{"compound": "Sr2CrVO6", "space_group": "P4/mmm", "system": "P4/mmm order with 67% unlike pairs", "method": "DFT (PBE)", "DOS within ~0.4 eV of EF [states/eV per atom]": 0.326, "spin polarization near the Fermi level [%]": 11.57, "highest spin moment of any atom [μB]": 2.131, "energy per atom referenced to the Fm-3m atomic arrangement [meV per atom]": 7.800}
{"compound": "MoS2Se2Ta", "space_group": "P3m1", "system": "+3% (0001) biaxial strain, out-of-plane dimension fixed", "method": "r2SCAN meta-GGA", "remark": "doubtful: the average over energy may be far from the value at the Fermi level itself, and can even change the other way", "DOS within ~0.4 eV of EF [states/eV per atom]": 0.354}
{"compound": "W4AlS8", "space_group": "F-43m", "method": "DFT (PBEsol)", "DOS within ~0.4 eV of EF [states/eV per atom]": 0.508}
{"compound": "WMo2VS8", "space_group": "Pmm2", "system": "-2.25% biaxial strain in the (100) plane, other dimensions held", "method": "PBE+D3(BJ)", "DOS within ~0.4 eV of EF [states/eV per atom]": 0.243, "strain energy Es [meV per atom]": 9.995, "average in-plane stress (tensile positive) [GPa]": -4.161}
{"compound": "Ag7CuNi4Sn4", "space_group": "Pm", "system": "+1% isotropic strain within the (010) plane", "method": "DFT (PBE)", "DOS within ~0.4 eV of EF [states/eV per atom]": 0.449, "strain energy Es [meV per atom]": 1.056, "average in-plane stress (tensile positive) [GPa]": 0.976}
{"compound": "BCo2Ni", "space_group": "Pnma", "method": "optB88-vdW", "DOS within ~0.4 eV of EF [states/eV per atom]": 1.046, "spin polarization near the Fermi level [%]": -49.24, "highest spin moment of any atom [μB]": 1.069}
{"compound": "Al7Co2Cu3Ru2", "space_group": "P4mm", "system": "at 12 GPa", "method": "MS2", "DOS within ~0.4 eV of EF [states/eV per atom]": 0.308, "spin polarization near the Fermi level [%]": 2.24}
{"compound": "indium monoantimonide-IV", "space_group": "Cmcm", "method": "LAK", "DOS within ~0.4 eV of EF [states/eV per atom]": 0.312}
{"compound": "Al2Co", "space_group": "P-3m1", "system": "spin-polarized, FM", "method": "r2SCAN meta-GGA", "DOS within ~0.4 eV of EF [states/eV per atom]": 0.484, "spin polarization near the Fermi level [%]": -28.86, "highest spin moment of any atom [μB]": 1.077}
{"compound": "Ru2CoPdSi8", "space_group": "R-3m", "method": "DFT-LDA", "DOS within ~0.4 eV of EF [states/eV per atom]": 0.406}
{"compound": "Ta2MoReS8", "space_group": "Cm", "system": "+2.4% biaxial strain in the (100) plane", "method": "DFT (PBEsol)", "remark": "doubtful", "DOS within ~0.4 eV of EF [states/eV per atom]": 0.233}
{"compound": "gallium(III) antimonide", "space_group": "Cmcm", "system": "keeping the InSb lattice", "method": "r2SCAN+D3(BJ)", "DOS within ~0.4 eV of EF [states/eV per atom]": 0.427}
{"compound": "Ag5Cu2In5", "space_group": "P3m1", "method": "DFT-LDA", "DOS within ~0.4 eV of EF [states/eV per atom]": 0.349}
{"compound": "F6GaLiPd", "space_group": "P-31c", "system": "+2% (0001) biaxial strain, out-of-plane dimension fixed", "method": "DFT (PBEsol)", "DOS within ~0.4 eV of EF [states/eV per atom]": 0.558, "strain energy Es [meV per atom]": 3.912, "average in-plane stress (tensile positive) [GPa]": 3.469}
{"compound": "Mo3S8Ta", "space_group": "Imm2", "system": "-2.25% isotropic strain within the (010) plane", "method": "GFN1-xTB (tight binding)", "remark": "doubtful: it relaxed to a cell whose proportions differ from the given one's by over 8%", "DOS within ~0.4 eV of EF [states/eV per atom]": 0.327, "strain energy Es [meV per atom]": 10.82, "average in-plane stress (tensile positive) [GPa]": -4.736}
{"compound": "Cr2MoO9", "space_group": "P4/mmm", "method": "r2SCAN meta-GGA", "DOS within ~0.4 eV of EF [states/eV per atom]": 0.447}
{"compound": "N3NbZr2", "space_group": "Cmmm", "method": "DFT (PBEsol)", "DOS within ~0.4 eV of EF [states/eV per atom]": 0.412}
{"compound": "ordered Si0.5Ge0.25Sn0.25", "space_group": "Cm", "system": "-3.6% [100] uniaxial strain", "method": "RPBE+SOC", "DOS within ~0.4 eV of EF [states/eV per atom]": 0.124}
{"compound": "Ca2Co2O5", "space_group": "Pbam", "method": "r2SCAN meta-GGA", "DOS within ~0.4 eV of EF [states/eV per atom]": 0.322, "spin polarization near the Fermi level [%]": -50.78, "highest spin moment of any atom [μB]": 1.952}
{"compound": "B5N6Sc", "space_group": "P-6m2", "system": "keeping the AlB5N6 lattice", "method": "r2SCAN+rVV10", "DOS within ~0.4 eV of EF [states/eV per atom]": 0.074}
{"compound": "CoFe2Pt", "space_group": "Pmm2", "system": "+0.8% isotropic strain within the (001) plane", "method": "PBE+rVV10L", "DOS within ~0.4 eV of EF [states/eV per atom]": 0.722, "spin polarization near the Fermi level [%]": -52.71, "highest spin moment of any atom [μB]": 2.874}
{"compound": "C3Ge4Si7", "space_group": "R3m", "system": "-2% isotropic strain within the (0001) plane", "method": "GFN1-xTB (tight binding)", "DOS within ~0.4 eV of EF [states/eV per atom]": 0.134}
{"compound": "Al13CdCo2", "space_group": "Amm2", "method": "RPBE", "DOS within ~0.4 eV of EF [states/eV per atom]": 0.419}
{"compound": "AlIr3", "space_group": "P-3m1", "system": "keeping the Co3Al lattice", "method": "DFT (PBE)", "DOS within ~0.4 eV of EF [states/eV per atom]": 0.515}
{"compound": "orthorhombic TBCCO-2201", "space_group": "Cmce", "system": "-2.4% (001) biaxial strain, out-of-plane dimension fixed", "method": "DFT (PBE)", "DOS within ~0.4 eV of EF [states/eV per atom]": 0.141, "strain energy Es [meV per atom]": 11.85}
{"compound": "CHf3N2", "space_group": "P6322", "system": "+2.4% isotropic strain within the (0001) plane", "method": "DFT (PBEsol)", "DOS within ~0.4 eV of EF [states/eV per atom]": 0.300, "strain energy Es [meV per atom]": 25.90, "average in-plane stress (tensile positive) [GPa]": 14.37}
{"compound": "CN5V6", "space_group": "P2/m", "system": "-1% isotropic strain within the (001) plane", "method": "r2SCAN meta-GGA", "DOS within ~0.4 eV of EF [states/eV per atom]": 0.749, "strain energy Es [meV per atom]": 3.483, "average in-plane stress (tensile positive) [GPa]": -6.214}
{"compound": "elemental sulfur", "space_group": "Pmma", "method": "DFT (PBE)", "DOS within ~0.4 eV of EF [states/eV per atom]": 0.477}
{"compound": "Al4HfC4", "space_group": "P-3m1", "system": "on the lattice of Al4TiC4", "method": "rev-vdW-DF2", "DOS within ~0.4 eV of EF [states/eV per atom]": 0.109}
{"compound": "HfN2Nb", "space_group": "P4/mmm", "system": "keeping the HfZrN2 lattice", "method": "DFT (PBEsol)", "DOS within ~0.4 eV of EF [states/eV per atom]": 0.424}
{"compound": "AlAuS2", "space_group": "P4/mmm", "system": "+0.5% isotropic strain within the (010) plane", "method": "rev-vdW-DF2", "DOS within ~0.4 eV of EF [states/eV per atom]": 0.327, "strain energy Es [meV per atom]": 0.323, "average in-plane stress (tensile positive) [GPa]": 0.743}
{"compound": "CuCo5S8", "space_group": "F-43m", "method": "vdW-DF-C09", "DOS within ~0.4 eV of EF [states/eV per atom]": 0.588}